Compound; Symmetry; Functional; Calculated band gap [eV]
MnP4Si2; Cm, No. 8; DFT (r2SCAN); 0.00